monoclinic Bi₆PtFe (C2/m, No. 12) by PBEsol -> average DOS within approximately ±0.4 eV of the Fermi level 0.526 states/eV per atom
Ta3VC2P2 (P-3m1) by HSE06 -> average DOS within approximately ±0.4 eV of the Fermi level 0.279 states/eV per atom
tetragonal ZnCu₂Ti (P4/mmm, No. 123), on the lattice of MnCu2Zn by PBEsol -> average DOS within approximately ±0.4 eV of the Fermi level 0.711 states/eV per atom
monoclinic VMo₄STe₉ (Cm, No. 8) by LDA -> average DOS within approximately ±0.4 eV of the Fermi level 0.428 states/eV per atom
orthorhombic BiLa₂Te (Pmmm, No. 47) by r²SCAN+SOC -> average DOS within approximately ±0.4 eV of the Fermi level 0.525 states/eV per atom, configurational energy (I41/amd ordering taken as zero) 0.431 meV atom⁻¹
La8Au2Ag (C2/m) by PBEsol -> average DOS within approximately ±0.4 eV of the Fermi level 1.060 states/eV per atom
rhombohedral Al₇P₂As₃Bi₂ (R3m, No. 160), +0.8% biaxial strain in the (0001) plane by SG4 -> average DOS within approximately ±0.4 eV of the Fermi level 0.096 states/eV per atom, elastic strain energy 1.144 meV atom⁻¹, mean in-plane stress (negative in compression) 1.004 GPa
orthorhombic Tl₆Co₅Mn (Cmmm, No. 65) by PBEsol -> average DOS within approximately ±0.4 eV of the Fermi level 0.986 states/eV per atom, electron spin polarization in an energy window around E_F -41.60 %, highest spin moment of any atom 3.569 μ_B